1. N2H3I3 (P21/m): r2SCAN r2SCAN band gap without spin-orbit coupling 0.83 eV
2. Rb2TiO3 (rubidium metatitanate) (Cmcm): r2SCAN r2SCAN band gap without spin-orbit coupling 4.03 eV
3. C12H12N2O4S2 (C2/c): r2SCAN r2SCAN band gap without spin-orbit coupling 2.51 eV
4. K2GaCl4F (P4/mmm): r2SCAN r2SCAN band gap without spin-orbit coupling 3.93 eV
5. Fr2Mg3H8 (C2/m): r2SCAN r2SCAN band gap without spin-orbit coupling 2.84 eV
6. AlSn4Se6 (P1): r2SCAN r2SCAN band gap without spin-orbit coupling 0.50 eV
7. LiGeCl3 (R3m): r2SCAN r2SCAN band gap without spin-orbit coupling 4.59 eV
8. Ag3SiP7 (P21/m): r2SCAN r2SCAN band gap without spin-orbit coupling 0.60 eV